DFT results

According to r2SCAN+rVV10, Ba₃YSe₄ in Cmmm has a perceptual lightness L* of 40, a CIELAB red-green coordinate a* of -2, a CIELAB b* of -13 and a CIE 1976 a,b chroma of 13.

At the r²SCAN level, Sc4PdCu2Al in R-3m shows a perceptual lightness L* of 73, a CIELAB red-green coordinate a* of 1, a CIELAB b* of 3 and a CIE 1976 a,b chroma of 3.

According to r2SCAN+rVV10, RhBi₄ in P4/nbm has a perceptual lightness L* of 81, a CIELAB red-green coordinate a* of 1, a CIELAB b* of -1 and a CIE 1976 a,b chroma of 2.

According to r²SCAN, Ca₃Ga₄Ge₄ in Immm has a perceptual lightness L* of 83, a CIELAB red-green coordinate a* of 0.00, a CIELAB b* of 3 and a CIE 1976 a,b chroma of 3.

According to r²SCAN, UCo3B2 in P6/mmm has a perceptual lightness L* of 80, a CIELAB red-green coordinate a* of 1, a CIELAB b* of 0.00 and a CIE 1976 a,b chroma of 1.

According to r²SCAN, Zr₂AsPS₂ in Imm2 has a perceptual lightness L* of 72, a CIELAB red-green coordinate a* of -4, a CIELAB b* of 0.00 and a CIE 1976 a,b chroma of 4.

According to r²SCAN, MgWPd6 in P4/mmm has a perceptual lightness L* of 83, a CIELAB red-green coordinate a* of 0.00, a CIELAB b* of -1 and a CIE 1976 a,b chroma of 1.

According to r²SCAN, Ta3CS3 in P21/m has a perceptual lightness L* of 76, a CIELAB red-green coordinate a* of -4, a CIELAB b* of 3 and a CIE 1976 a,b chroma of 5.

At the r²SCAN level, Y2HfIr4Si3 in P-4m2 shows a perceptual lightness L* of 72, a CIELAB red-green coordinate a* of 1, a CIELAB b* of 0.00 and a CIE 1976 a,b chroma of 1.

At the r²SCAN level, Ba₂SrZn₃ in P4/mmm shows a perceptual lightness L* of 82, a CIELAB red-green coordinate a* of -1, a CIELAB b* of -4 and a CIE 1976 a,b chroma of 4.

According to r²SCAN, NiIr5Ga4 in P4/mmm has a perceptual lightness L* of 78, a CIELAB red-green coordinate a* of 0.00, a CIELAB b* of 2 and a CIE 1976 a,b chroma of 2.

At the r²SCAN level, Y₂Pd₃ in Cmce shows a perceptual lightness L* of 75, a CIELAB red-green coordinate a* of 0.00, a CIELAB b* of -3 and a CIE 1976 a,b chroma of 3.

At the r²SCAN level, La₂Ni₄PdP₃ in P4̄m2 shows a perceptual lightness L* of 73, a CIELAB red-green coordinate a* of 2, a CIELAB b* of 1 and a CIE 1976 a,b chroma of 2.

According to r²SCAN, ZrTa₂Mn₃ in P4/mmm has a perceptual lightness L* of 80, a CIELAB red-green coordinate a* of -1, a CIELAB b* of -1 and a CIE 1976 a,b chroma of 1.

According to r²SCAN, Li₂Ba₃PaO₆ in P3̄m1 has a perceptual lightness L* of 37, a CIELAB red-green coordinate a* of -1, a CIELAB b* of -6 and a CIE 1976 a,b chroma of 6.

According to r²SCAN, full-Heusler Rh₂MnGe has a perceptual lightness L* of 73, a CIELAB red-green coordinate a* of 0.00, a CIELAB b* of 3 and a CIE 1976 a,b chroma of 3.